Task: estimate the r²SCAN+rVV10 result for an unsupported 2-cation-layer (001) slab cleaved from ferroelectric o-Hf0.5Zr0.5O2 (Pca21) (P along c, Hf and Zr ordered on alternate planes, F⁻ adsorption on the positive side and F-for-O substitution on the negative side, 1 of each per 26 Å²) (remark: not checked against measurements; it may have no barrier to the lower form; only metastable).
Answer: bulk-referenced out-of-plane strain between cation planes 1 and 2 (labeled from the face with positive bound polarization charge) -9.4 %

Q: What does r²SCAN+rVV10 give for a substrate-free ZrO2 film 2 cation layers thick, cut parallel to the (111) plane of the monoclinic P21/c crystal (F substituted for O at 2 F per O, 4 O replaced per 49 Å² on each face) (remark: not checked against measurements)?
A: The Δd_1,2/d_bulk (cation layers counted from the surface, average of both surfaces) is 0.4 %.

Task: estimate the r²SCAN+rVV10 result for an unsupported 8-cation-layer (011) slab cleaved from ferroelectric o-HfO2 (Pca21) (spontaneous polarization along c, positive termination takes up 1 NH2⁻ and negative termination 1 H⁺, both per 37 Å²) (remark: not checked against measurements).
Answer: bulk-referenced out-of-plane strain between cation planes 1 and 2 (labeled from the face with positive bound polarization charge) -22.7 %, bulk-referenced out-of-plane strain between cation planes 2 and 3 (labeled from the face with positive bound polarization charge) 11.0 %, bulk-referenced out-of-plane strain between cation planes 3 and 4 (labeled from the face with positive bound polarization charge) -3.2 %, bulk-referenced out-of-plane strain between cation planes 4 and 5 (labeled from the face with positive bound polarization charge) 2.5 %, bulk-referenced out-of-plane strain between cation planes 5 and 6 (labeled from the face with positive bound polarization charge) -2.3 % and bulk-referenced out-of-plane strain between cation planes 6 and 7 (labeled from the face with positive bound polarization charge) 4.7 %

Q: What does r²SCAN+rVV10 give for a free-standing (11-20) film of 7 cation layers cut from wurtzite (P63mc) GaN (bare) (remark: this method missed its lab check)?
A: The Δd_1,2/d_bulk (cation layers counted from the surface, average of both surfaces) is -16.1 %, the Δd_2,3/d_bulk (cation layers counted from the surface, average of both surfaces) is 3.9 % and the Δd_3,4/d_bulk (cation layers counted from the surface, average of both surfaces) is -0.9 %.

Task: estimate the r²SCAN+rVV10 result for an unsupported 6-cation-layer slab model of the (11-20) surface of α-Al2O3 (corundum, R-3c) (clean surfaces, biaxial strain ε = +2%, indices of the 4.8 × 4.8 × 13.0 Å bulk cell) (remark: this method missed its lab check).
Answer: Δd_1,2/d_bulk (cation layers counted from the surface, average of both surfaces) -0.8 %, Δd_2,3/d_bulk (cation layers counted from the surface, average of both surfaces) 0.3 % and Δd_3,4/d_bulk (cation layers counted from the surface, average of both surfaces) 0.0 %

Task: estimate the r²SCAN+rVV10 result for a freestanding (100)-oriented cubic fluorite CeO2 (Fm-3m) film 8 cation layers thick (before adsorption) (remark: this method missed its lab check).
Answer: Δd_1,2/d_bulk (cation layers counted from the surface, average of both surfaces) 1.2 %, Δd_2,3/d_bulk (cation layers counted from the surface, average of both surfaces) 0.3 %, Δd_3,4/d_bulk (cation layers counted from the surface, average of both surfaces) 0.1 % and Δd_4,5/d_bulk (cation layers counted from the surface, average of both surfaces) 0.0 %

Q: What does r²SCAN+rVV10 give for a free-standing β-Ga2O3 (001) slab (C2/m phase) with 4 cation layers (pristine surface, indexed using lattice parameters 12.2, 3.0 and 5.8 Å) (remark: this method missed its lab check; it may have no barrier to the lower form; only metastable)?
A: The percent change in the distance between cation planes 1 and 2 with respect to the bulk (counting from the side with the higher vacuum level) is 1.5 %, the percent change in the distance between cation planes 2 and 3 with respect to the bulk (counting from the side with the higher vacuum level) is 2.1 % and the percent change in the distance between cation planes 3 and 4 with respect to the bulk (counting from the side with the higher vacuum level) is 6.1 %.